Computed values

At the r2SCAN meta-GGA level, tetragonal MnPd12Sn3 [P4/mmm] shows an average QTAIM charge of Mn of 0.97 e, an average QTAIM charge of Pd of -0.30 e and an average QTAIM charge of Sn of 0.88 e.
According to r2SCAN meta-GGA, LaPd4Si12 [Im-3] has an average QTAIM charge of La of 1.60 e, an average QTAIM charge of Pd of -1.10 e and an average QTAIM charge of Si of 0.23 e.
According to r2SCAN meta-GGA, triclinic W4Al11 [P-1] has an average QTAIM charge of W of -3.72 e and an average QTAIM charge of Al of 1.35 e.
At the r2SCAN meta-GGA level, orthorhombic ScFeZn [Imma] shows an average QTAIM charge of Sc of 1.44 e, an average QTAIM charge of Fe of -0.69 e and an average QTAIM charge of Zn of -0.75 e.
According to r2SCAN meta-GGA, tetragonal NbNi12Zn3 [P4/mmm] has an average QTAIM charge of Nb of 1.28 e, an average QTAIM charge of Ni of -0.19 e and an average QTAIM charge of Zn of 0.31 e.
According to r2SCAN+rVV10, triclinic RbPuGeS4 [P-1] has an average QTAIM charge of Rb of 0.84 e, an average QTAIM charge of Pu of 1.87 e, an average QTAIM charge of Ge of 1.40 e and an average QTAIM charge of S of -1.03 e.
According to r2SCAN meta-GGA, tetragonal ordered SrNi2Sb1.5As0.5 [P-4m2] has an average QTAIM charge of Sr of 1.39 e, an average QTAIM charge of Ni of -0.28 e, an average QTAIM charge of Sb of -0.37 e and an average QTAIM charge of As of -0.54 e.
At the r2SCAN meta-GGA level, tetragonal TmCu2Si2 [I4/mmm] shows an average QTAIM charge of Tm of 1.65 e, an average QTAIM charge of Cu of -0.32 e and an average QTAIM charge of Si of -0.50 e.
According to r2SCAN meta-GGA, orthorhombic TiMoB [Cmcm] has an average QTAIM charge of Ti of 1.44 e, an average QTAIM charge of Mo of -0.31 e and an average QTAIM charge of B of -1.12 e.
At the r2SCAN meta-GGA level, rhombohedral ordered Hf0.75Zr0.25Al2 [R3m] shows an average QTAIM charge of Hf of 0.85 e, an average QTAIM charge of Zr of 0.96 e and an average QTAIM charge of Al of -0.44 e.
At the r2SCAN+U level, rhombohedral K2PuNb3O12 [R-3m] shows an average QTAIM charge of K of 0.93 e, an average QTAIM charge of Pu of 2.82 e, an average QTAIM charge of Nb of 2.92 e and an average QTAIM charge of O of -1.12 e.
At the r2SCAN+rVV10 level, monoclinic GaV2Te4 [C2/m] shows an average QTAIM charge of Ga of 0.54 e, an average QTAIM charge of V of 1.13 e and an average QTAIM charge of Te of -0.70 e.
At the r2SCAN meta-GGA level, orthorhombic Y3Ag [Pnma] shows an average QTAIM charge of Y of 0.89 e and an average QTAIM charge of Ag of -2.68 e.
According to r2SCAN meta-GGA, LaCoC2 [P41] has an average QTAIM charge of La of 1.68 e, an average QTAIM charge of Co of 0.15 e and an average QTAIM charge of C of -0.91 e.
According to r2SCAN meta-GGA, orthorhombic Sc6MgAg5 [Immm] has an average QTAIM charge of Sc of 1.47 e, an average QTAIM charge of Mg of 0.92 e and an average QTAIM charge of Ag of -1.95 e.
According to r2SCAN meta-GGA, fluorite protactinium(IV) oxide has an average QTAIM charge of Pa of 2.70 e and an average QTAIM charge of O of -1.35 e.